r2SCAN-D4//ωB97X-D3(BJ) run on gas-phase dissociative ionization e⁻ + Ti(NCO)(NMe2)3 → Ti(NCO)(NMe2)2 + NMe2⁺ (rearranged) + 2 e⁻ (remark: not checked against measurements) finished: reaction threshold energy from thermochemistry at 0 K = 9.37 eV
HSE06 ΔSCF on r2SCAN+rVV10 geometries run on amorphous HfO2 with 6.7 OH per nm², Hf atom (in Cl2Hf; bonded to 2 Cl, and to 4 O of the surface) of the adsorbed product of the step O-H* + O-HfCl3* → (O)2HfCl2* + HCl (earlier: HfCl4 binds at O-H and loses Cl as HCl), coverage 0.84 per nm² (remark: its lab check passed, but had no case like this; one small patch, and a learned potential made the glass; the product may have lower forms; less sure for a transition metal in a compound) finished: Hf 4f7/2 core-level shift with respect to the substrate line = 0.52 eV
rev-vdW-DF2 run on dissociation CH3* → CH2* + H* on the mixed Ni/Si-terminated NiSi(111) surface precovered with 5.2 CH3 per nm², periodic surface cell of 1.16 square nanometres (remark: this method missed its lab check on clean surfaces' barriers) finished: activation energy from the adsorbed reactant = 0.78 eV, ETS(covered) − ETS(clean), both relative to the gas phase = 0.49 eV
r2SCAN meta-GGA run on Ge vacancy near the SiO2/strained Si0.75Ge0.25(110) interface (in-plane lattice parameter of Si), in the Si0.75Ge0.25, 8.7 Å away from interface 1, site bonded to 2 germanium and 2 silicon atoms (remark: one site in one model; the same calculation in HSE06 missed its lab check) finished: 0/-1 CTL relative to the Si0.75Ge0.25 VBM = 0.25 eV
harmonic transition-state theory on r2SCAN+rVV10//rev-vdW-DF2 run on formation of CoCl* and Cl* from CoCl2* on the Co/Si-terminated CoSi(100) slab with I preadsorbed at an areal density of 5.1 nm⁻², periodic surface cell of 1.17 square nanometres (remark: the same calculation in rev-vdW-DF2 missed its lab check on clean surfaces' barriers; the energy of spin polarization is rev-vdW-DF2's; the layer rearranges into a higher form than its reference, and a lower one may exist; the search may have missed a lower arrangement of the layer; the slab's lower magnetic state isn't used) finished: log10 of the forward rate constant in s⁻¹ at 200 °C = 5.7, log10 of the forward rate constant in s⁻¹ at 300 °C = 6.9, log10 of the forward rate constant in s⁻¹ at 400 °C = 7.7, 300 °C reverse rate constant per site at unit coverages, log10(k/s⁻¹) = 8.0
r2SCAN ΔSCF run on amorphous oxide with a metal composition of In:Ga:Zn = 1:3:2, In atom (with a share of the trapped electrons; neighbours O at 2.09, 2.11 and 2.25 Å; nearest metal Zn at 2.56 Å; 2.18 Å from the defect) at an O vacancy holding one H (charge -1; as H on metal; the missing O was bonded to 2 In, 1 Ga and 1 Zn; nearest metals Ga at 2.1 Å, In at 2.2 Å, Zn at 2.2 Å, In at 2.4 Å and Zn at 3.2 Å) (remark: not checked against measurements; a learned potential made the glass; it may ionize in a larger cell; metals trap two of the electrons, and in HSE06 such forms are almost never as stable as charge +1; without the cell's charged background, about 0.2 eV higher per unit of positive charge) finished: In 3d chemical shift in binding energy, referenced to the average of all In sites in the defect-free film = -0.89 eV
r2SCAN on r2SCAN+rVV10 geometries run on hydroxylated α-Al2O3 (0001) facet with bridge-bonded OH at a surface concentration of 15.3/nm², surface O atom (bonded to H and 2 Al, and to Zr of the adsorbate; donating 2 H bonds to O; level with the adsorbate-free surface's top heavy atom) beside the adsorbed product of the step O-H* + Zr(NEtMe)4 → O-Zr(NEtMe)3* + HNEtMe, 0.73 nm⁻² coverage (remark: the product may have lower forms) finished: initial-state Bader charge of O (no core hole) = -1.52 e, net Bader charge of the core-ionized oxygen atom, core-hole charge included = -0.95 e
harmonic transition-state theory on RPBE//rev-vdW-DF2 run on the reaction Ru(acac)2(CO)2* → Ru(CH3C(O)CHC(CH2)O)(acac)(CO)2* + H* on Ru(0001) precovered with 3.8 NH per nm², 1.59 nm² cell, acac: acetylacetonate (remark: any barrier to entering the layer is left out; may be too fast, as any rise to the separated fragments isn't counted) finished: log10 of the probability of reaction per impinging gas molecule at 300 °C, provided the layer does not block it = -19.2
ωB97M-V/SMD//B3LYP-D4 run on aqueous cleavage of the Si-N bond of Si(OSi(OH)3)(OH)2-NHSiH3 (a cluster model of nitride with silica on it) by HF with HCl, with 3 extra water molecules treated explicitly, 1 mol L⁻¹ preassembled etchant, via an associative pathway (remark: this method missed its lab check; ωB97M-V's Si-N barriers are far below those from measured etch rates) finished: Gibbs free energy barrier at 25 °C (largest rise from the reactants or any preceding minimum) = 20.9 kJ/mol, log10 of the reaction rate per bond in 1/s from the Eyring equation at 25 °C with the preassociated etchant complex at 1 M = 9.1
rev-vdW-DF2 run on reaction Co(tmeda)Cl2* → Co(CH3N(CH3)CH2CHN(CH3)CH3)Cl2* + H* on Si-terminated CoSi2(111) precovered with 6.1 I per nm², 1.49 nm² cell, tmeda: tetramethylethylenediamine (remark: this method missed its lab check on clean surfaces' barriers; an adsorbed state may be short-lived; the barrier may be too high, as the path starts above the reactants' lowest state; the layer rearranges into a higher form than its reference, and a lower one may exist; the search may have missed a lower arrangement of the layer) finished: activation energy from the adsorbed reactant = 2.31 eV
DFT-LDA run on monolayer PtSSe on monolayer GaS, S-Pt-Se from the bottom, in AbbA BaC stacking, stacking written from the bottom layer up, anion sites capitalized, lattice mismatch fully accommodated by strain (remark: not checked against measurements) finished: vertical distance between the nearest atomic planes of adjacent layers = 2.933 angstrom, Δφ (electrostatic potential in vacuum, above minus below) = 544.4 mV, interlayer shear frequency ωS in the rigid-layer model = 15.4 cm-1, rigid-layer breathing mode frequency = 30.8 cm-1
r2SCAN meta-GGA run on monoclinic ZrO2 (P21/c), C_O–Si_Zr center, charge -2, at a 4-fold site of O, C1 symmetry, local vibrational mode: the highest of 2, shared by the defect's Si and C (remark: the structure may be metastable in r2SCAN) finished: kinetic energy distribution (KED) fraction for the C atom in the defect = 0.43, kinetic energy distribution (KED) fraction for the Si atom in the defect = 0.26, squared amplitude of the normalised mass-weighted eigenvector on one O atom at a distance of 1.66 Å from the defect Si = 0.18, squared amplitude of the normalised mass-weighted eigenvector on one O atom at a distance of 1.68 Å from the defect Si = 0.04
a mean-field microkinetic model on RPBE//rev-vdW-DF2 (worse than guessing on published processes) run on thermal ALD of CuAl2 on Al-terminated θ-CuAl2(001) from Cu(hfac)(cod), then Al(CH3)3, then H2, doses: 10 Pa for 2 s then 100 Pa for 10 s then 100 Pa for 10 s, with 5 s purges, cod: 1,5-cyclooctadiene, hfac: hexafluoroacetylacetonate (remark: this model missed its lab check; the precursor already loosens a ligand as it lands; the model has no sink for the precursor's carbon, so any that stays limits growth; saturation is unsure, as dense layers rebuild the surface; no growth of CuAl2, with solid C favoured; that may be false, as this functional puts deposition too far uphill; the co-reactant alone keeps depositing its own metal) finished: net Al loading per cycle at T = 300 °C = 0.25 atoms/nm², net Cu loading per cycle at T = 300 °C = 0.00 atoms/nm²
r2SCAN meta-GGA run on amorphous In2O3, In atom (with a share of the trapped electrons; neighbours O at 2.10, 2.16, 2.16 and 2.58 Å; nearest metal In at 2.75 Å; 3.05 Å from the defect) at interstitial H (charge -1; as a hydroxyl; nearest metals In at 2.6 Å, In at 2.7 Å, In at 2.7 Å, In at 2.9 Å and In at 2.9 Å) (remark: not checked against measurements; a learned potential made the glass; metals trap two of the electrons, and in HSE06 such forms are almost never as stable as charge +1; includes a lasting rearrangement of the glass; without the cell's charged background, about 0.2 eV higher per unit of positive charge; with the core hole its sign may differ) finished: In 1s binding energy shift in the initial-state approximation, relative to the In mean in the pristine film = 0.20 eV, initial-state In 1s core-level binding energy shift relative to the same atom in the defect-free structure = 0.18 eV
HSE06 on r2SCAN geometries run on InGaZnO4 (amorphous, low density, 5.53 g/cm³), Ga atom (bonded to 4 O; 3.90 Å from the defect) at an O vacancy with one H 2.7 Å away (charge -1; as H on metal; the missing O was bonded to 2 In and 1 Zn; the metals nearest to the vacant site are Zn at 1.7 Å, In at 1.7 Å, In at 2.3 Å, Zn at 3.2 Å and In at 3.3 Å) (remark: such values missed their lab check; a learned potential made the glass; metals trap two of the electrons, and in HSE06 such forms are almost never as stable as charge +1) finished: C_Q(⁷¹Ga) = -15.0 MHz
B3LYP-D4/C-PCM run on TS2 of the NH2O⁻-mediated Si-Si bond cleavage in water for the silicon model cluster SiF3-SiH3, 3 further explicit waters, etchant at 1 mol/L, associative path; at this point: Si-O forms and H transfer finished: internuclear distance of the scissile Si–Si bond to the leaving group = 2.355 angstrom, magnitude of the imaginary frequency ν‡ = 117 cm-1, d(Si–O) of the forming bond = 2.565 angstrom, angle between the incoming and leaving groups at the reaction center = 75 °
LAK on r2SCAN geometries run on amorphous In-Ga oxide (In:Ga = 1:2), metal atom (of those within 4 Å) whose 1s level changes most at an O vacancy (charge +2) (remark: such values missed their lab check, which had only other elements; a learned potential made the glass; some sites include a lasting rearrangement of the glass) finished: average absolute ¹¹⁵In quadrupole coupling constant C_Q over 16 sites occupied by In = 275 MHz, lowest absolute value of C_Q(¹¹⁵In) across 16 sites occupied by indium = 124 MHz, highest absolute value of C_Q(¹¹⁵In) across 16 sites occupied by indium = 420 MHz, 1σ spread in the magnitude of C_Q(¹¹⁵In) across 16 In sites = 87 MHz
ωB97M-V//ωB97X-D3(BJ) run on gaseous LaCl2(OSiMe3), name: dichloro(trimethylsiloxo)lanthanum finished: contribution of lanthanum 6s atomic orbitals to the molecular orbital holding the excess electron in the relaxed anion = 45 %, contribution of lanthanum 5d atomic orbitals to the molecular orbital holding the excess electron in the relaxed anion = 36 %, fraction of the relaxed anion's excess-electron orbital outside the occupied free-atom shells = 16 %, r_rms (added-electron orbital, anion at its optimized geometry) = 2.5 angstrom
transition-state theory on r2SCAN+rVV10 run on Ge(110):H (1 H per top Ge), etch step Br2(g) → Br (on a further Ge) + Br (on the site's own Ge), with the surface's Ge-Ge and Ge-Ge parted, and Ge-H formed (the first reaction of Br2 near the Ge-Ge chain bond of (*Ge)(*GeH)2GeH), lateral cell size: 1.36 nm² (remark: this method missed its lab check on barriers; another bond may react more easily) finished: decadic logarithm of the barrier-crossing frequency per vacant site in s⁻¹ from the gas at 1 Torr and 25 °C = -4.7, decadic logarithm of the barrier-crossing frequency per vacant site in s⁻¹ from the gas at 1 Torr and 250 °C = -1.3, decadic logarithm of the barrier-crossing frequency per vacant site in s⁻¹ from the gas at 1 Torr and 600 °C = 0.6, log10 of the forward rate constant (s⁻¹) at 25 °C, starting from the adsorbed reactant = -0.1, log10 of the forward rate constant (s⁻¹) at 250 °C, starting from the adsorbed reactant = 5.7, log10 of the forward rate constant (s⁻¹) at 600 °C, starting from the adsorbed reactant = 8.8
optB88-vdW//rev-vdW-DF2 run on reaction Cu(hfac)(vtms)(g) + 1/2 CH3CH2OH(g) → Cu(s) + Hhfac(g) + vtms(g) + 1/2 CH3CHO(g), Hhfac: hexafluoroacetylacetone (enol), hfac: hexafluoroacetylacetonate, vtms: vinyltrimethylsilane, SiC5H12 (remark: this method missed its lab check, putting depositions too far uphill) finished: reaction energy (electronic) = 0.49 eV, reaction free energy ΔG(T = 200 °C, pi = 1 bar for each gas) = -0.47 eV, reaction free energy ΔG(T = 300 °C, pi = 1 bar for each gas) = -0.66 eV, reaction free energy ΔG(T = 400 °C, pi = 1 bar for each gas) = -0.83 eV
HSE06-D3(BJ)//r2SCAN+rVV10 run on HfF4 (-111), ligand transfer F* + HCl → Cl* + HF, which hands Cl to a top Hf atom (originally bonded to 6 F), in-plane supercell area: 1.78 nm2 (remark: not checked against measurements) finished: pre-reaction adsorption energy, negative for a bound state = -0.42 eV, ΔE (separated reactants → separated products) = 0.13 eV, final-state energy before desorption, relative to the separated reactants = -0.15 eV, desorption energy of the volatile product = 0.28 eV
ωB97M-V/SMD//B3LYP-D4 run on the aqueous cleavage of the Si-N bond of Si(CH3)2(NH2)-NHSiH3 (a cluster model of SiCN) by two HF, 3 further explicit waters, etchant at 1 mol/L, its parts already together, associative path (remark: this method missed its lab check) finished: Gibbs free energy of the product complex relative to the separated reactants at 25 °C = -81.4 kJ/mol
DD-PBE0 on HSE06 geometries run on rutile SnO2 (P42/mnm), Al_Sn–Al_Sn center, charge -1, spin 1/2, about Cs symmetry, nucleus: O with 1 Al at 1.97 Å and 2 Sn at 2.07 to 2.08 Å, 2.79 Å from the atom with the most spin, mean of 2 alike finished: isotropic hyperfine interaction with the oxygen-17 nucleus = -4.11 MHz, uniaxial hyperfine constant b of the oxygen-17 nucleus (A∥ = a + 2b) = -4.16 MHz, nuclear quadrupole coupling constant of ¹⁷O = 6.23 MHz, N↑ − N↓ in the atom's Voronoi cell = 0.022 electrons
r2SCAN molecular dynamics run on clean Si(100)-p(2×2) buckled-dimer surface after addition of 5.1 H atoms per nm², recoil ejection of H from the surface, 1.18 nm² slab at 0 K, outermost H with 1 bond to substrate Si, launched at 3.707 eV along the outward normal, single run finished: force pulling the H atom back toward the surface at 2.13 fs = 2.89 eV/Å, force pulling the H atom back toward the surface at 4.93 fs = 2.38 eV/Å, force pulling the H atom back toward the surface at 9.1 fs = 0.81 eV/Å, force pulling the H atom back toward the surface at 15.05 fs = 0.34 eV/Å